monoclinic As3Nb4P5Ta4 in Pm, +1.6% uniaxial deformation along [100], cell otherwise fixed / PET-MAD-S 1.6 (machine-learned potential) / energy relative to the unstrained structure: 3.826 meV per atom / uniaxial stress σ (positive in tension): 4.619 GPa
Sn2Sb2Se5 in Cm, -3% uniaxial strain along [100] / DFT (r2SCAN) / unit-cell parameter a: 12.82 Å / cell length b: 5.871 Å / unit cell dimension c: 9.206 Å / ρ: 5.708 g/cc / average distance from each atom to its closest neighbor: 2.743 Å / shortest Se nearest-neighbour distance: 2.673 Å
tetragonal BaO6SrTi2 in P4/mmm / hybrid DFT (HSE06) / calculated electronic band gap: 3.1 eV [experiment: Ba0.5Sr0.5TiO3 (alloy, Pm-3m): optical gap 3.96 eV (film)]
tetragonal Ba2InO6Ta in P4/mmm / PET-OMat-S (machine-learned potential) / cell volume per atom: 15 A^3/atom